Computed values

## NiRh2Ir3 (C2/c)
r2SCAN meta-GGA results
average QTAIM atomic volume of Ni: 10.2 Å^3
average QTAIM atomic volume of Rh: 13.3 Å^3
average QTAIM atomic volume of Ir: 14.8 Å^3

## C18H20N4 (P-1)
r2SCAN+rVV10 results
average QTAIM atomic volume of C: 9.2 Å^3
average QTAIM atomic volume of H: 6.6 Å^3
average QTAIM atomic volume of N: 16.2 Å^3

## Al5P3S3 (Pmm2)
r2SCAN meta-GGA results
average QTAIM atomic volume of Al: 5.9 Å^3
average QTAIM atomic volume of P: 34.4 Å^3
average QTAIM atomic volume of S: 34.0 Å^3

## Ti3V3Ir2 (R32)
r2SCAN meta-GGA results
average QTAIM atomic volume of Ti: 10.1 Å^3
average QTAIM atomic volume of V: 11.9 Å^3
average QTAIM atomic volume of Ir: 25.1 Å^3

## C12H12CdN12 (P-1)
r2SCAN+rVV10 results
average QTAIM atomic volume of Cd: 14.6 Å^3
average QTAIM atomic volume of C: 8.1 Å^3
average QTAIM atomic volume of N: 16.5 Å^3
average QTAIM atomic volume of H: 5.9 Å^3

## Li6SeO6 (R-3)
r2SCAN meta-GGA results
average QTAIM atomic volume of Li: 3.0 Å^3
average QTAIM atomic volume of Se: 6.3 Å^3
average QTAIM atomic volume of O: 15.0 Å^3

## NbRu2Ir (P4/mmm)
r2SCAN meta-GGA results
average QTAIM atomic volume of Nb: 11.6 Å^3
average QTAIM atomic volume of Ru: 14.8 Å^3
average QTAIM atomic volume of Ir: 17.3 Å^3

## barium tetragermanate (P321)
r2SCAN meta-GGA results
average QTAIM atomic volume of Ba: 25.5 Å^3
average QTAIM atomic volume of Ge: 7.1 Å^3
average QTAIM atomic volume of O: 14.7 Å^3

## Ca2Cu4ZnGa3 (P-4m2)
r2SCAN meta-GGA results
average QTAIM atomic volume of Ca: 13.9 Å^3
average QTAIM atomic volume of Cu: 17.8 Å^3
average QTAIM atomic volume of Zn: 17.1 Å^3
average QTAIM atomic volume of Ga: 19.3 Å^3

## WPd2Ag (P4/mmm)
r2SCAN meta-GGA results
average QTAIM atomic volume of W: 14.2 Å^3
average QTAIM atomic volume of Pd: 15.9 Å^3
average QTAIM atomic volume of Ag: 16.1 Å^3

## Sc4C2P (Cmcm)
r2SCAN meta-GGA results
average QTAIM atomic volume of Sc: 11.0 Å^3
average QTAIM atomic volume of C: 18.6 Å^3
average QTAIM atomic volume of P: 28.0 Å^3

## AlAsSe4 (C2/c)
r2SCAN+rVV10 results
average QTAIM atomic volume of Al: 6.2 Å^3
average QTAIM atomic volume of As: 17.8 Å^3
average QTAIM atomic volume of Se: 37.4 Å^3

## Ba14SrPt (Amm2)
r2SCAN meta-GGA results
average QTAIM atomic volume of Ba: 61.5 Å^3
average QTAIM atomic volume of Sr: 64.7 Å^3
average QTAIM atomic volume of Pt: 48.5 Å^3

## Rb3PaNp3S8 (R-3m)
r2SCAN+rVV10 results
average QTAIM atomic volume of Rb: 28.5 Å^3
average QTAIM atomic volume of Pa: 20.4 Å^3
average QTAIM atomic volume of Np: 21.4 Å^3
average QTAIM atomic volume of S: 33.4 Å^3

## ZnCrTeO6 (P-31c)
r2SCAN meta-GGA results
average QTAIM atomic volume of Zn: 9.3 Å^3
average QTAIM atomic volume of Cr: 6.8 Å^3
average QTAIM atomic volume of Te: 8.5 Å^3
average QTAIM atomic volume of O: 12.1 Å^3

## MgHfPd4Zn2 (P4/mmm)
r2SCAN meta-GGA results
average QTAIM atomic volume of Mg: 5.3 Å^3
average QTAIM atomic volume of Hf: 12.6 Å^3
average QTAIM atomic volume of Pd: 19.9 Å^3
average QTAIM atomic volume of Zn: 12.9 Å^3

## Ca2MgIn (Fm-3m)
r2SCAN meta-GGA results
average QTAIM atomic volume of Ca: 16.5 Å^3
average QTAIM atomic volume of Mg: 30.9 Å^3
average QTAIM atomic volume of In: 52.0 Å^3

## K2Fe(SeO4)2·2H2O (P-1)
r2SCAN+U results
average QTAIM atomic volume of K: 19.6 Å^3
average QTAIM atomic volume of Fe: 9.7 Å^3
average QTAIM atomic volume of H: 1.9 Å^3
average QTAIM atomic volume of Se: 8.4 Å^3
average QTAIM atomic volume of O: 16.7 Å^3

## Y2RhAl8 (P4/mmm)
r2SCAN meta-GGA results
average QTAIM atomic volume of Y: 15.5 Å^3
average QTAIM atomic volume of Rh: 36.8 Å^3
average QTAIM atomic volume of Al: 16.8 Å^3

## TaVC (P3m1)
r2SCAN meta-GGA results
average QTAIM atomic volume of Ta: 15.3 Å^3
average QTAIM atomic volume of V: 10.9 Å^3
average QTAIM atomic volume of C: 10.9 Å^3

## LaMg3As3 (R-3)
r2SCAN+rVV10 results
average QTAIM atomic volume of La: 22.7 Å^3
average QTAIM atomic volume of Mg: 7.0 Å^3
average QTAIM atomic volume of As: 44.7 Å^3

## Sm3(BO3)S3 (P-1)
r2SCAN meta-GGA results
average QTAIM atomic volume of Sm: 16.5 Å^3
average QTAIM atomic volume of B: 1.5 Å^3
average QTAIM atomic volume of O: 13.9 Å^3
average QTAIM atomic volume of S: 27.1 Å^3

## NaRa4B3N6 (Im-3m)
r2SCAN meta-GGA results
average QTAIM atomic volume of Na: 8.9 Å^3
average QTAIM atomic volume of Ra: 28.9 Å^3
average QTAIM atomic volume of B: 4.1 Å^3
average QTAIM atomic volume of N: 21.7 Å^3

## K4Pu3SbS8 (R-3m)
r2SCAN+rVV10 results
average QTAIM atomic volume of K: 20.9 Å^3
average QTAIM atomic volume of Pu: 20.8 Å^3
average QTAIM atomic volume of Sb: 20.9 Å^3
average QTAIM atomic volume of S: 32.2 Å^3